## Pt₂Si (I4/mmm), grain-boundary-free, perfectly rough surfaces (p = 0), orientationally averaged
r2SCAN + a Boltzmann size-effect model results
remark: not checked against measurements; its bulk resistivity comes from a calculation that missed its lab check
thin-film resistivity at 295 K and 5 nm thickness: 16.6 uOhm cm
thin-film resistivity at 295 K and 10 nm thickness: 11.0 uOhm cm
thin-film resistivity at 295 K and 20 nm thickness: 7.84 uOhm cm
thin-film resistivity at 295 K and 50 nm thickness: 5.69 uOhm cm

## Li2MgIn (Fm-3m), (110) top surface, current along [1-10], single crystal with fully diffuse surfaces
r2SCAN + a Boltzmann size-effect model results
remark: not checked against measurements; its bulk resistivity comes from a calculation that missed its lab check
thin-film resistivity at 295 K and 5 nm thickness: 20.1 uOhm cm
thin-film resistivity at 295 K and 10 nm thickness: 14.8 uOhm cm
thin-film resistivity at 295 K and 20 nm thickness: 11.8 uOhm cm

## L12 ScRh₃, monocrystalline with (001) top facet, current flow along [100], zero surface specularity
r2SCAN + a Boltzmann size-effect model results
remark: not checked against measurements; its bulk resistivity comes from a calculation that missed its lab check
thin-film resistivity at 295 K and 5 nm thickness: 22.9 uOhm cm
thin-film resistivity at 295 K and 10 nm thickness: 18.5 uOhm cm
thin-film resistivity at 295 K and 20 nm thickness: 16.2 uOhm cm

## Ti₃SiC₂ MAX phase, monocrystalline with (0001) top facet, current flow along [11-20], zero surface specularity
r2SCAN + a Boltzmann size-effect model results
remark: not checked against measurements; its bulk resistivity comes from a calculation that missed its lab check
thin-film resistivity at 295 K and 5 nm thickness: 26.3 uOhm cm
thin-film resistivity at 295 K and 10 nm thickness: 21.8 uOhm cm
thin-film resistivity at 295 K and 20 nm thickness: 19.5 uOhm cm

## AlB2-type TaB₂, monocrystalline with (0001) top facet, current flow along [11-20], zero surface specularity
r2SCAN + a Boltzmann size-effect model results
remark: not checked against measurements; its bulk resistivity comes from a calculation that missed its lab check
thin-film resistivity at 295 K and 5 nm thickness: 17.5 uOhm cm
thin-film resistivity at 295 K and 10 nm thickness: 14.6 uOhm cm
thin-film resistivity at 295 K and 20 nm thickness: 13.1 uOhm cm

## L12 TiIr₃ (Pm-3m), grain-boundary-free, perfectly rough surfaces (p = 0), orientationally averaged
RPBE + a Boltzmann size-effect model results
remark: not checked against measurements; its bulk resistivity comes from a calculation that missed its lab check
thin-film resistivity at 295 K and 5 nm thickness: 21.7 uOhm cm
thin-film resistivity at 295 K and 10 nm thickness: 17.6 uOhm cm
thin-film resistivity at 295 K and 20 nm thickness: 15.5 uOhm cm
thin-film resistivity at 295 K and 50 nm thickness: 14.2 uOhm cm

## ZrAu₃ (Pmmn), (010) surface on top, current in-plane and orthogonal to [100], single-crystal, purely diffuse surfaces, a the shorter of the a and b axes
r2SCAN + a Boltzmann size-effect model results
remark: not checked against measurements; its bulk resistivity comes from a calculation that missed its lab check
thin-film resistivity at 295 K and 5 nm thickness: 64.1 uOhm cm
thin-film resistivity at 295 K and 10 nm thickness: 52.9 uOhm cm
thin-film resistivity at 295 K and 20 nm thickness: 47.3 uOhm cm

## RuSb (Pnma), monocrystalline with (110) top facet, current flow along [001], zero surface specularity
r2SCAN + a Boltzmann size-effect model results
remark: not checked against measurements; its bulk resistivity comes from a calculation that missed its lab check
thin-film resistivity at 295 K and 5 nm thickness: 86.9 uOhm cm
thin-film resistivity at 295 K and 10 nm thickness: 79.0 uOhm cm
thin-film resistivity at 295 K and 20 nm thickness: 75.2 uOhm cm

## body-centered cubic Li, grain-boundary-free, perfectly rough surfaces (p = 0), orientationally averaged
RPBE + a Boltzmann size-effect model results
thin-film resistivity at 295 K and 5 nm thickness: 20.8 uOhm cm
thin-film resistivity at 295 K and 10 nm thickness: 15.8 uOhm cm
thin-film resistivity at 295 K and 20 nm thickness: 13.1 uOhm cm
thin-film resistivity at 295 K and 50 nm thickness: 11.3 uOhm cm

## Zr3Al (Pm-3m), averaged over orientations, single crystal with fully diffuse surfaces
r2SCAN + a Boltzmann size-effect model results
remark: not checked against measurements; its bulk resistivity comes from a calculation that missed its lab check
thin-film resistivity at 295 K and 5 nm thickness: 49.8 uOhm cm
thin-film resistivity at 295 K and 10 nm thickness: 42.5 uOhm cm
thin-film resistivity at 295 K and 20 nm thickness: 39.0 uOhm cm
thin-film resistivity at 295 K and 50 nm thickness: 37.1 uOhm cm

## In (I4/mmm), J ⟂ [100] within the (001) surface plane, single crystal, Fuchs-Sondheimer-type diffuse surfaces with p = 0
r2SCAN + a Boltzmann size-effect model results
thin-film resistivity at 295 K and 5 nm thickness: 18.7 uOhm cm
thin-film resistivity at 295 K and 10 nm thickness: 14.2 uOhm cm
thin-film resistivity at 295 K and 20 nm thickness: 11.9 uOhm cm

## ZrNi₂Al₅ (I4/mmm), monocrystalline with (001) top facet, current flow along [100], zero surface specularity
r2SCAN + a Boltzmann size-effect model results
remark: not checked against measurements; its bulk resistivity comes from a calculation that missed its lab check
thin-film resistivity at 295 K and 5 nm thickness: 21.5 uOhm cm
thin-film resistivity at 295 K and 10 nm thickness: 16.5 uOhm cm
thin-film resistivity at 295 K and 20 nm thickness: 13.7 uOhm cm

## LiCu₂Ge (Fm-3m), J ⟂ [10-1] within the (111) surface plane, single crystal, Fuchs-Sondheimer-type diffuse surfaces with p = 0
r2SCAN + a Boltzmann size-effect model results
remark: not checked against measurements; its bulk resistivity comes from a calculation that missed its lab check
thin-film resistivity at 295 K and 5 nm thickness: 16.5 uOhm cm
thin-film resistivity at 295 K and 10 nm thickness: 11.8 uOhm cm
thin-film resistivity at 295 K and 20 nm thickness: 9.33 uOhm cm

## Au₂InGa₂ (P6₃/mmc), grain-boundary-free, perfectly rough surfaces (p = 0), orientationally averaged
RPBE + a Boltzmann size-effect model results
remark: not checked against measurements; its bulk resistivity comes from a calculation that missed its lab check
thin-film resistivity at 295 K and 5 nm thickness: 31.7 uOhm cm
thin-film resistivity at 295 K and 10 nm thickness: 25.5 uOhm cm
thin-film resistivity at 295 K and 20 nm thickness: 22.3 uOhm cm
thin-film resistivity at 295 K and 50 nm thickness: 20.5 uOhm cm

## Pd₂Si (P-62m), monocrystalline with (10-10) top facet, current flow along [0001], zero surface specularity
r2SCAN + a Boltzmann size-effect model results
remark: not checked against measurements; its bulk resistivity comes from a calculation that missed its lab check; the phonons aren't converged
thin-film resistivity at 295 K and 5 nm thickness: 30.7 uOhm cm
thin-film resistivity at 295 K and 10 nm thickness: 24.6 uOhm cm
thin-film resistivity at 295 K and 20 nm thickness: 21.3 uOhm cm

## hexagonal WC (P-6m2), (10-10) top surface, current in that plane and perpendicular to [0001], single crystal with fully diffuse surfaces
r2SCAN + a Boltzmann size-effect model results
remark: not checked against measurements; its bulk resistivity comes from a calculation that missed its lab check
thin-film resistivity at 295 K and 5 nm thickness: 36.4 uOhm cm
thin-film resistivity at 295 K and 10 nm thickness: 25.5 uOhm cm
thin-film resistivity at 295 K and 20 nm thickness: 19.3 uOhm cm

## CsCl-type RuSi (Pm-3m), (111) top surface, current along [10-1], single crystal with fully diffuse surfaces
r2SCAN + a Boltzmann size-effect model results
remark: not checked against measurements; its bulk resistivity comes from a calculation that missed its lab check
thin-film resistivity at 295 K and 5 nm thickness: 19.3 uOhm cm
thin-film resistivity at 295 K and 10 nm thickness: 12.7 uOhm cm
thin-film resistivity at 295 K and 20 nm thickness: 8.88 uOhm cm

## CaCu5-type LaCu₅, J ⟂ [-12-10] within the (10-11) surface plane, single crystal, Fuchs-Sondheimer-type diffuse surfaces with p = 0
r2SCAN + a Boltzmann size-effect model results
remark: not checked against measurements; its bulk resistivity comes from a calculation that missed its lab check; the phonons aren't converged
thin-film resistivity at 295 K and 5 nm thickness: 40.9 uOhm cm
thin-film resistivity at 295 K and 10 nm thickness: 32.6 uOhm cm
thin-film resistivity at 295 K and 20 nm thickness: 28.6 uOhm cm

## hexagonal ReB2 (P63/mmc), (10-11) top surface, current in that plane and perpendicular to [-12-10], single crystal with fully diffuse surfaces
r2SCAN + a Boltzmann size-effect model results
remark: not checked against measurements; its bulk resistivity comes from a calculation that missed its lab check
thin-film resistivity at 295 K and 5 nm thickness: 10.6 uOhm cm
thin-film resistivity at 295 K and 10 nm thickness: 7.35 uOhm cm
thin-film resistivity at 295 K and 20 nm thickness: 5.57 uOhm cm

## B20 PtAl (P2₁3), J ⟂ [100] within the (001) surface plane, single crystal, Fuchs-Sondheimer-type diffuse surfaces with p = 0
r2SCAN + a Boltzmann size-effect model results
remark: not checked against measurements; its bulk resistivity comes from a calculation that missed its lab check; leaves out conduction by topological surface states
thin-film resistivity at 295 K and 5 nm thickness: 63.2 uOhm cm
thin-film resistivity at 295 K and 10 nm thickness: 44.6 uOhm cm
thin-film resistivity at 295 K and 20 nm thickness: 33.8 uOhm cm

## CsCl-type RhAl, grain-boundary-free, perfectly rough surfaces (p = 0), orientationally averaged
RPBE + a Boltzmann size-effect model results
remark: not checked against measurements; its bulk resistivity comes from a calculation that missed its lab check
thin-film resistivity at 295 K and 5 nm thickness: 20.7 uOhm cm
thin-film resistivity at 295 K and 10 nm thickness: 13.7 uOhm cm
thin-film resistivity at 295 K and 20 nm thickness: 9.75 uOhm cm
thin-film resistivity at 295 K and 50 nm thickness: 6.96 uOhm cm

## hcp Re (P63/mmc), (0001) top surface, current in that plane and perpendicular to [11-20], single crystal with fully diffuse surfaces
PBEsol + a Boltzmann size-effect model results
remark: the lattice has imaginary phonons at 295 K in one or more functionals
thin-film resistivity at 295 K and 5 nm thickness: 23.0 uOhm cm
thin-film resistivity at 295 K and 10 nm thickness: 18.4 uOhm cm
thin-film resistivity at 295 K and 20 nm thickness: 16.1 uOhm cm

## delta-Pd₂Al₃ (P-3m1), grain-boundary-free, perfectly rough surfaces (p = 0), orientationally averaged
PBEsol + a Boltzmann size-effect model results
remark: not checked against measurements; its bulk resistivity comes from a calculation that missed its lab check
thin-film resistivity at 295 K and 5 nm thickness: 19.4 uOhm cm
thin-film resistivity at 295 K and 10 nm thickness: 13.4 uOhm cm
thin-film resistivity at 295 K and 20 nm thickness: 9.98 uOhm cm
thin-film resistivity at 295 K and 50 nm thickness: 7.75 uOhm cm

## filled Re3B-type V₃PN, monocrystalline with (100) top facet, current flow along [001], zero surface specularity
r2SCAN + a Boltzmann size-effect model results
remark: not checked against measurements; its bulk resistivity comes from a calculation that missed its lab check; the mean free path is too short for Boltzmann transport to be reliable
thin-film resistivity at 295 K and 5 nm thickness: 59.8 uOhm cm
thin-film resistivity at 295 K and 10 nm thickness: 55.5 uOhm cm
thin-film resistivity at 295 K and 20 nm thickness: 53.5 uOhm cm